Simulation summary

At the r2SCAN+SOC level, a (100)-oriented surface of Ru2CuAl3 (#51) (slab thickness = 10.4 Å) shows a specific surface energy of 2.1 J/m². At the r2SCAN+rVV10 level, a (10-10)-oriented surface of NiWP2 (#194) (slab thickness = 11.5 Å) shows a specific surface energy of 2.2 J/m².